Within r2SCAN+rVV10, orthorhombic MgCa3Te4(201) surface (space group Cmmm) (outermost layer Te, subsurface Ca3MgTe2, from the bulk band edges) is found to have an ionization potential of 4.73 eV.